Simulation summary

thermal ALD of Mo2N on Mo/N-terminated β-Mo2N(001) from Mo(CO)6, then NH3, then H2 (doses: 10 Pa for 2 s then 100 Pa for 10 s then 100 Pa for 10 s, with 5 s purges) was studied in a mean-field microkinetic model on optB88-vdW//rev-vdW-DF2 (worse than guessing on published processes) (remark: this model missed its lab check; the model lacks some of a nitride's states, so a lack of growth may be false; growth from the precursor alone may be false; the model has no sink for the precursor's carbon, so any that stays limits growth; saturation is unsure, as dense layers rebuild the surface; unlimited, CVD-like growth from an endless supply of gas, off the film's composition, with solid C favoured; the amount may depend on the film's assumed reach; the precursor alone deposits more if its residues can form a compound), where its net Mo deposition per ALD cycle at 300 °C equals 660 atoms/nm² and its net N deposition per ALD cycle at 300 °C equals 660 atoms/nm².